First-principles data

[r²SCAN] amorphous InGaZnO4, O atom (bonded to 1 Ga and 2 Zn; 2.91 Å from the defect) at interstitial H (charge +1; as a hydroxyl; nearest metals Ga at 2.5 Å, Ga at 2.6 Å, In at 2.6 Å, Ga at 2.9 Å and Zn at 3.1 Å) (remark: such values missed their lab check; a learned potential made the glass): ¹⁷O NMR quadrupolar coupling parameter C_Q = 5.01 MHz, η_Q = 0.50